Calculated properties

With PET-OMat-S (machine-learned potential), we obtain for ZrTa5Mo6 (Immm) a K0 of 207 GPa. With EAM (force field), we obtain for AlCo2W (P4/mmm) a K0 of 132 GPa. Calculations on BaIr2PdGa4 (R-3m) with SevenNet-l3i5 (machine-learned potential) yield a K0 of 84 GPa. With PET-OMat-S (machine-learned potential), we obtain for AlNaSe2 (I-42d) a K0 of 29 GPa. With PET-OMat-S (machine-learned potential), we obtain for Ni3Pt2B2 (C2/m) a K0 of 223 GPa. Calculations on Mo2Nb2CN3 (P2/m) with PET-MAD-S 1.6 (machine-learned potential) yield a K0 of 275 GPa. With MACE-MPA-0 (machine-learned potential), we obtain for Zn3HgBeTe5 (Imm2) a K0 of 48 GPa. With PET-OMat-S (machine-learned potential), we obtain for GaAlMn2Ge2 (Imma) a K0 of 114 GPa.